Simulation summary

Si substituting for Sc at the coincidence interface of Al3Sc(111) with Ru(0001), one solute atom per 0.87 nm², matched at 3:13 surface cells, rotated by 16.1°, Ru strained by 2.7% and 2.7% by RPBE (remark: the same calculation in r2SCAN missed its lab check; an idealized interface, with no sites tried inside the Ru; the conductor would break within itself first) -> Rice-Wang change in the work of separation per solute atom (negative if embrittling) (solute on the Ru fracture surface) 0.07 eV
HfZrO4 (Cmmm), H on O's site, on the 4g site with 1 Hf + 2 Zr neighbours at a mean 2.10 Å by DFT (r2SCAN) (remark: this charge state isn't settled) -> distance from the H atom to its nearest neighbour, Zr (charge -2) 2.06 Å, displacement of the H atom from the lattice site (charge -2) 0.47 Å
amorphous W65C35, melt-quenched by LDA on PBEsol geometries (remark: some light atoms bonded to each other; a learned potential made the glass) -> density of states at the Fermi level 0.47 states/(eV atom)
amorphous SiO2 with 4.1 OH per nm², H2 adsorbed on a full inhibitor layer of hexamethyldisilazane (bound by SiMe3(NHSiMe3) + H* → SiC3H9* + SiC3H11N; 2.8 per nm²), 1.45 nm² cell, gas at 10 Pa by transition-state theory on HSE06-D3(BJ)//r2SCAN+rVV10 (remark: r2SCAN+rVV10 missed its lab check on layers' densities and losses; one patch of a glass that a learned potential made; the slab has a lower form) -> log10 of the equilibrium fractional coverage by the intact molecule, ignoring reactions (250 °C) -6.5
Ge-doped puckered GeSe monolayer, Ge on the Se sublattice, free-standing by hybrid DFT (HSE06) (remark: the same atoms are lower as another defect; such sites, shapes and spins missed their lab check) -> net spin moment (charge +2) 0.0 μB, net spin moment (charge +1) 1 μB, net spin moment (charge 0) 0.0 μB, net spin moment (charge -1) 1 μB, net spin moment (charge -2) 0.0 μB
the reaction CH3CH2OH* → CH3CHOH* + H* on Rh(111) precovered with 9.9 CO per nm², 1.01 nm² cell by harmonic transition-state theory on RPBE//rev-vdW-DF2 (remark: the barrier may be too high, as the path starts above the reactants' lowest state; the barrier may be too low, as DFT didn't follow the whole path; any barrier to entering the layer is left out) -> log10 of the reaction probability per collision from the gas (300 °C, if the layer doesn't block it) -14.8
TiSi₂ (titanium silicide) (Cmcm), oxygen hopping between interstitial positions by r2SCAN+rVV10 on rescaled r2SCAN geometries (remark: not checked against measurements; reaching this path from the most stable site may cost more) -> migration barrier for diffusion along [001] (without zero-point energy) 0.70 eV, migration barrier for diffusion along [001] (with zero-point energy from r2SCAN) 0.67 eV
Sn at the Σ5 (210)[001] symmetric tilt grain boundary in bcc Mo, one solute atom per 0.89 nm² by RPBE (remark: the same calculation in r2SCAN missed its lab check) -> segregation energy from a substitutional site in bulk Mo (negative if bound) (most stable site) -0.88 eV